crystal & theory & ideal work of separation [J m⁻²] & minimum atom–atom distance between film and substrate [Å] & contact potential difference (CPD) [eV] \\
\hline
cubic TaC(100) on rock-salt TbTe(100), lattice match 2 & r2SCAN+rVV10 & 1.25 & 2.45 & 0.495 \\